Calculated properties

## cubic MgAg (110) deposited on cubic SrS (100)
r²SCAN+rVV10 results
remark: this method failed a lab check: work of separation
W_sep: 0.577 J/m2

## cubic LuMg (110) deposited on hexagonal GaN (11-20)
r²SCAN+rVV10 results
remark: this method failed a lab check: work of separation
W_sep: 2.56 J/m2

## cubic SrCl2 (110) deposited on hexagonal LaSeF (10-10), coincidence cell 2
r²SCAN+rVV10 results
W_sep: 0.505 J/m2
shortest film–substrate distance: 2.58 angstrom
interface dipole barrier: -0.213 eV

## P63mc GaN(10-10) on F-43m BeS(110)
r²SCAN+rVV10 results
W_sep: 0.854 J/m2
shortest film–substrate distance: 1.61 angstrom
interface dipole barrier: -1.16 eV

## cubic InP (111)B deposited on trigonal SrZn2P2 (0001)
r²SCAN+rVV10 results
W_sep: 1.17 J/m2
shortest film–substrate distance: 2.36 angstrom
interface dipole barrier: -0.390 eV

## F-43m ZnSe(110) on Ibam SiSe2(110), fit 2
r²SCAN+rVV10 results
W_sep: 0.233 J/m2
shortest film–substrate distance: 2.97 angstrom
interface dipole barrier: 0.635 eV

## Pb (111)/Ti2N (101) stack
r²SCAN+rVV10 results
W_sep: 2.02 J/m2
work of adhesion (lesser of the work of separation and twice the metal surface energy): 0.931 J/m2
contact angle θ: 0 °
interfacial spacing d: 2.18 angstrom

## bcc Nb (110) deposited on fcc Cu (111)
r²SCAN+rVV10 results
W_sep: 3.83 J/m2
shortest film–substrate distance: 2.54 angstrom
contact potential across the interface: -0.240 eV